Calculated properties

formula & system & functional & remark & result \\
\hline
diamond (carbon) & Cr$_{C}$, neutral, 2 unpaired electrons, 1e20 defects/cm³ & r²SCAN + T-matrix and Boltzmann transport & this method missed its lab check; leaves out scattering by the defect's spin or reorientation & mean phonon-defect scattering rate (4 THz) 1.6 ns⁻¹; mean phonon-defect scattering rate (6 THz) 39 ns⁻¹; mean phonon-defect scattering rate (8 THz) 480 ns⁻¹; mean phonon-defect scattering rate (12 THz) 69 ns⁻¹; mean phonon-defect scattering rate (16 THz) 150 ns⁻¹; mean phonon-defect scattering rate (24 THz) 110 ns⁻¹ \\
zinc-blende carborundum & Cl$_{i}$, charge +1, no free-carrier scattering, 1e20 defects/cm³ & HSE06 (partly with r²SCAN force constants) + T-matrix and Boltzmann transport & the same calculation in r2SCAN missed its lab check on dopants that give free carriers; the defect's scattering is probably a little low; from a small supercell, whose images affect the defect strongly & mean phonon-defect scattering rate (2 THz) 0.23 ns⁻¹; mean phonon-defect scattering rate (3 THz) 1.9 ns⁻¹; mean phonon-defect scattering rate (4 THz) 33 ns⁻¹; mean phonon-defect scattering rate (6 THz) 72 ns⁻¹; mean phonon-defect scattering rate (8 THz) 140 ns⁻¹; mean phonon-defect scattering rate (12 THz) 80 ns⁻¹ \\